DFT results

Q: What does DFT-PBEsol give for monoclinic CdSeSn₂Te₂ (space group No. 5)?
A: The electronic density of states near the Fermi level (within about 0.4 eV) is 0.212 states/eV per atom.

Task: estimate the DFT-r2SCAN result for monoclinic CdInPd₁₀ (space group No. 12) (remark: doubtful).
Answer: electronic density of states near the Fermi level (within about 0.4 eV) 0.864 states/eV per atom

Q: What does SOGGA11 give for monoclinic Bi₂LaSb (space group No. 12)?
A: The electronic density of states near the Fermi level (within about 0.4 eV) is 0.546 states/eV per atom.

Q: What does optB88-vdW give for orthorhombic BaMn₂Pb₂ (space group No. 69)?
A: The electronic density of states near the Fermi level (within about 0.4 eV) is 0.790 states/eV per atom, the spin polarisation near the Fermi level is -31.13 % and the maximum atom-resolved spin moment is 3.649 μ_B.

Q: What does vdW-DF give for tetragonal NbSi₈VW₂ (space group No. 123)?
A: The electronic density of states near the Fermi level (within about 0.4 eV) is 0.291 states/eV per atom.

Q: What does DFT-r2SCAN give for rhombohedral Cd₇STe₆ (space group No. 166) (remark: doubtful)?
A: The electronic density of states near the Fermi level (within about 0.4 eV) is 0.335 states/eV per atom.

Q: What does DFT (LDA) give for Ca3LaAl8 (space group P3m1)?
A: The electronic density of states near the Fermi level (within about 0.4 eV) is 0.535 states/eV per atom.

Q: What does DFT-PBEsol give for Ag4AuSn (space group C2)?
A: The electronic density of states near the Fermi level (within about 0.4 eV) is 0.261 states/eV per atom, the ω_max(Γ) of the simulation cell is 161.3 cm-1 and the ΔE_mix vs. R32 Au₅Sn and R32 Ag₅Sn is -23.37 meV per atom.

Q: What does HSEsol give for tetragonal AlCo₂Fe₈Sn (space group No. 139)?
A: The electronic density of states near the Fermi level (within about 0.4 eV) is 0.364 states/eV per atom, the spin polarisation near the Fermi level is -39.15 % and the maximum atom-resolved spin moment is 3.151 μ_B.

Task: estimate the HSE06+D3(BJ) result for trigonal ordered ZrS₁.₂₅Te₀.₇₅ (space group No. 156).
Answer: electronic density of states near the Fermi level (within about 0.4 eV) 0.219 states/eV per atom

Task: estimate the DFT-r2SCAN result for monoclinic AsGe₅Ta₃ (space group No. 5).
Answer: electronic density of states near the Fermi level (within about 0.4 eV) 0.315 states/eV per atom, Voigt–Reuss–Hill shear modulus 112.6 GPa, Young's modulus (Voigt–Reuss–Hill average) 273.6 GPa, ω_max(Γ) of the simulation cell 253.6 cm-1, ΔE_mix vs. P6222 TaGe₂ and P6222 TaAs₂ -5.857 meV per atom and Poisson's ratio (Voigt–Reuss–Hill average) 0.215

Q: What does DFT-r2SCAN give for Ni2PdSn (space group I4/mmm) (on the lattice of Ni2AuSn)?
A: The electronic density of states near the Fermi level (within about 0.4 eV) is 0.773 states/eV per atom.

Q: What does DFT-HSE06 give for Sc2MoAl3 (space group R-3m)?
A: The electronic density of states near the Fermi level (within about 0.4 eV) is 0.511 states/eV per atom, the Voigt–Reuss–Hill shear modulus is 76.96 GPa, the Young's modulus (Voigt–Reuss–Hill average) is 188.9 GPa, the C11 is 206.1 GPa, the C12 is 61.96 GPa and the C13 is 65.70 GPa.

Task: estimate the DFT-r2SCAN result for tetragonal AgAuIr₂Sn₈ (space group No. 139) (+6.75% [001]/[100] shear strain).
Answer: electronic density of states near the Fermi level (within about 0.4 eV) 0.397 states/eV per atom, energy difference ΔE with respect to the unstrained lattice 7.815 meV per atom and tangential stress 1.511 GPa

Task: estimate the DFT (LDA) result for monoclinic AgAu₂SrZn₂ (space group No. 12).
Answer: electronic density of states near the Fermi level (within about 0.4 eV) 0.364 states/eV per atom

Q: What does DFT-PBEsol give for orthorhombic NbPd₈Ti₃ (space group No. 71)?
A: The electronic density of states near the Fermi level (within about 0.4 eV) is 0.580 states/eV per atom and the ω_max(Γ) of the simulation cell is 244.7 cm-1.